## KLiSO4 (P31c), (10-11) surface
r²SCAN+rVV10 results
surface energy: 0.56 J/m²

## (102) orthorhombic MnFe₄ surface (#69)
r2SCAN results
surface energy: 2.24 J/m²

## (112) tetragonal Hf₂Ga surface (#140)
r2SCAN results
surface energy: 1.98 J/m²

## (11-23) rhombohedral Ca₂Al₃Si surface (#166)
r2SCAN results
surface energy: 0.99 J/m²

## (101) monoclinic C₆N₄ surface (#14)
r²SCAN+D4 results
surface energy: 0.13 J/m²

## (110) wurtzite-stannite Cu₂MnGeS₄ surface
r2SCAN results
surface energy: 0.37 J/m²

## LiAlGeS4 (I-4), (100) surface
r2SCAN results
surface energy: 0.58 J/m²

## (0001) rhombohedral Ba₂SrTeO₆ surface (#148)
r2SCAN results
surface energy: 1.08 J/m²

## PdAg4Au7 (P-1), (122) surface
r2SCAN results
surface energy: 0.94 J/m²

## (111) double perovskite La₂MgTiO₆ surface
r2SCAN results
remark: perhaps lowered by a distortion
surface energy: 1.21 J/m²

## Zr4Ir (I4/m), (121) surface
r2SCAN results
surface energy: 1.62 J/m²

## (101) tetragonal Nb₃P surface (#82)
r2SCAN results
surface energy: 2.35 J/m²

## (114) scheelite-type KReO₄ surface
r2SCAN results
surface energy: 0.24 J/m²

## rock-salt NaCl (Fm-3m), (100) surface
r2SCAN results
surface energy: 0.20 J/m²
lab value: surface energy 0.3 J/m² ((100) face, 298 K)

## (110) tetragonal Ti₂CoNi surface (#123)
r2SCAN results
surface energy: 1.99 J/m²

## omeiite (OsAs₂) (#58), (010) surface
r2SCAN results
surface energy: 1.64 J/m²

## (10-14) rhombohedral Th₂C surface (#166)
r2SCAN results
surface energy: 1.01 J/m²

## (121) perovskite CaNbO₃ surface
r2SCAN results
surface energy: 1.43 J/m²

## (105) tetragonal Ti₅In₄Al surface (#123)
PBEsol results
surface energy: 1.46 J/m²

## (0001) hexagonal ErCuIn surface (#189)
r2SCAN results
surface energy: 1.39 J/m²

## (11-2) monoclinic AgCd₂InS₄ surface (#8)
r²SCAN+rVV10 results
surface energy: 0.58 J/m²

## Ga2Se5 (C2/m), (001) surface
r²SCAN+rVV10 results
surface energy: 0.19 J/m²

## (100) cubic Ti₂Ni surface (#227)
r2SCAN results
surface energy: 2.14 J/m²

## (103) chalcopyrite ZnSnAs₂ surface (#122)
r²SCAN+rVV10 results
surface energy: 0.89 J/m²

## Ba3Y2O6 (I4/mmm), (100) surface
r2SCAN results
surface energy: 0.76 J/m²

## (100) monoclinic Cr₃Te₄ surface
r2SCAN results
surface energy: 0.25 J/m²

## (111) cubic Ta₃Sn surface (#223)
r2SCAN results
surface energy: 2.13 J/m²

## (131) monoclinic Ti₂S₃ surface (#12)
r2SCAN results
surface energy: 0.49 J/m²

## (10-10) colquiriite-type LiCaCoF₆ surface, no spin
r2SCAN results
surface energy: 0.63 J/m²

## (310) tetragonal HfZr₄N₅ surface (#87)
r2SCAN results
surface energy: 1.58 J/m²

## (100) tetragonal Nd₄ZnS₃ surface (#139)
r2SCAN results
surface energy: 0.73 J/m²

## (0001) Ti₂GeC MAX phase surface (#194)
r2SCAN results
surface energy: 2.63 J/m²